monoclinic CuSn2As3 [Cc], strained +1.5% in shear between [100] and [010] by DFT-r2SCAN => mean NN distance 2.458 angstrom, minimum first-shell coordination distance d_min of As 2.363 angstrom, d_max from As to its first coordination shell 2.669 angstrom
Y2SSe2 [R3m] by SevenNet-l3i5+D3(BJ) (machine-learned potential) => bulk modulus B0 41 GPa
rhombohedral Sb6WO12 [R-3] by DFT-PBEsol => calculated band-gap energy 2.17 eV
GeC [R3m], on the lattice of SiC by DFT-r2SCAN => direction-averaged hole mass mh (harmonic mean) 0.499 m0
A-La2O3 by LAK (remark: doubtful) => direction-averaged hole mass mh (harmonic mean) 2.160 m0
SrNiPdSi [P-6m2] by RPA@r2SCAN => heat of formation -0.55 eV per atom
monoclinic Nb2GeO6 [C2/c], fixed Nb2SnO6 cell by GW (G0W0@HSE06) => calculated Eg (direct) 3.554 eV
tetragonal Mg7MnO8 [P4/mmm], +1% uniaxial strain parallel to [110] by DFT-PBEsol => R at 589 nm 9.699 %, optical constant n at 589 nm 1.905, absorption index k at 589 nm 0.002, optical constant n at 193 nm 2.001, absorption index k at 193 nm 0.495
rock-salt TiC, +1% uniaxial strain parallel to [110] by DFT-r2SCAN => DOS within ~0.2 eV of EF 0.128 states/eV per atom, E(ε) − E(0) 1.308 meV atom⁻¹, uniaxial stress (tension positive) 4.385 GPa
Heusler TiPd2Al by DFT-HSE06 => calculated band-gap energy 0.00 eV
orthorhombic TaRuSi [Pnma] by DFT-r2SCAN => DOS within ~0.4 eV of EF 0.563 states/eV per atom
orthorhombic Pb3SnS4 [Pmm2], -2.4% uniaxial strain parallel to [010] by rev-vdW-DF2 => E(ε) − E(0) 2.892 meV atom⁻¹, uniaxial stress (tension positive) -1.335 GPa